First-principles data

At the GAM level, CaNbNO₂ in I4/mcm shows a hole mass (harmonic mean over directions) of 0.377 m_e. At the r2SCAN level, KInBr₃ (potassium indium bromide) in R-3 shows a hole mass (harmonic mean over directions) of 1.255 m_e, a shear modulus (Hill average) of 4.87 GPa, a Young's modulus (Hill average) of 13.27 GPa, an elastic constant C11 of 26.66 GPa and an elastic constant C12 of 15.15 GPa. According to HSE06, lutetium scandate in R3c (remark: doubtful) has a hole mass (harmonic mean over directions) of 1.288 m_e. According to r2SCAN, Be₄CdSe₂Te₃ in R3m has a hole mass (harmonic mean over directions) of 0.340 m_e. According to r2SCAN, LaPtSbO₆ in P312 (remark: doubtful) has a hole mass (harmonic mean over directions) of 2.458 m_e. At the r2SCAN level, Pb₅CdSeTe₅ in P3m1 (-1.6% biaxial strain in the (0001) plane) shows a hole mass (harmonic mean over directions) of 0.189 m_e, an energy relative to the unstrained cell of 3.673 meV/atom and a mean in-plane stress, positive in tension of -1.082 GPa. At the optB88-vdW level, tin(II) sulfide in P2₁/m shows a hole mass (harmonic mean over directions) of 0.160 m_e. In experiments on SnS (orthorhombic, Pnma), the hole mass is 0.95 m_e (density-of-states). At the sX-LDA level, Sr2ZnO3 in P-3m1 (remark: doubtful) shows a hole mass (harmonic mean over directions) of 1.067 m_e. According to PBEsol, CaSeF in C2/m has a hole mass (harmonic mean over directions) of 2.374 m_e. At the optPBE-vdW level, a 2D slab of Hf₄ZrSe₁₀ (hafnium zirconium selenide) (+0.75% biaxial strain in its plane) shows a hole mass (harmonic mean over directions) of 0.188 m_e. According to r2SCAN, Cd3Hg2Te5 in Imm2 has a hole mass (harmonic mean over directions) of 0.113 m_e, a shear modulus (Hill average) of 13.99 GPa, a Young's modulus (Hill average) of 37.62 GPa, a Poisson's ratio (Hill average) of 0.345 and a longitudinal speed of sound in a polycrystal of 3.024 km/s. At the PBEsol level, BeHgGeSe₄ in I-4 shows a hole mass (harmonic mean over directions) of 0.202 m_e, a shear modulus (Hill average) of 22.77 GPa, a Young's modulus (Hill average) of 58.08 GPa, an elastic constant C11 of 61.72 GPa and an elastic constant C12 of 28.56 GPa. According to AM05, BaPdO₃ (barium palladium oxide) in P6₃mc (remark: doubtful) has a hole mass (harmonic mean over directions) of 3.153 m_e. According to r2SCAN, Rb2Ag2ZrSe4 in C222 (remark: doubtful) has a hole mass (harmonic mean over directions) of 0.771 m_e. According to r2SCAN, Ba₃HfMn₂O₉ (barium hafnium manganese oxide) in P3m1 (remark: doubtful) has a hole mass (harmonic mean over directions) of 1.449 m_e. According to LDA, Mg4HgPbSe4Te2 in Cm has a hole mass (harmonic mean over directions) of 0.887 m_e. According to PBEsol+D3(BJ), demicheleite-(Cl) (bismuth sulfide chloride) in Pnma has a hole mass (harmonic mean over directions) of 0.719 m_e. At the PBEsol level, Na2BeGeAs2 in P3m1 (remark: doubtful) shows a hole mass (harmonic mean over directions) of 0.204 m_e. At the SCAN level, RbTaCl₆ (rubidium tantalum chloride) in R-3m shows a hole mass (harmonic mean over directions) of 2.182 m_e. At the TASK level, Pb2MgZnSe4 in Pm shows a hole mass (harmonic mean over directions) of 0.746 m_e. At the rSCAN level, Cs₄Pb₂Cl₄IBr₃ in Amm2 shows a hole mass (harmonic mean over directions) of 0.445 m_e and a median energy of the optical transitions of 7.451 eV. At the AM05 level, BaHSeBr in P6₃mc shows a hole mass (harmonic mean over directions) of 1.654 m_e, a shear modulus (Hill average) of 4.75 GPa, a Young's modulus (Hill average) of 12.93 GPa, an elastic constant C11 of 26.43 GPa and an elastic constant C12 of 22.51 GPa. At the r²SCAN-L level, NaBrF in I4/mmm (on the lattice of NaClF) shows a hole mass (harmonic mean over directions) of 1.012 m_e. At the HSE06 level, RbNa₂MnO₄ (rubidium sodium manganese oxide) in I-4 (on the lattice of RbNa2ReO4) (remark: doubtful) shows a hole mass (harmonic mean over directions) of 3.575 m_e.